Computed values

At the r2SCAN on HSE06 geometries level, the nitrogen vacancy complexed with a substitutional beryllium impurity at the gallium site in α-gallium mononitride (charge +1, spin 1/2, about C3v symmetry, nucleus: Ga with 4 N at 1.94 to 1.95 Å, 3.22 Å from the atom with the most spin) (remark: this charge is never the stable one; rough, as it's sensitive to the k-mesh; the isotropic part lacks core polarization; in a test radical the isotropic part was over 25% off the all-electron value) shows an A_iso(⁶⁹Ga) of 25.1 MHz and a ⁶⁹Ga anisotropic hyperfine parameter b (A∥ = a + 2b) of 0.85 MHz.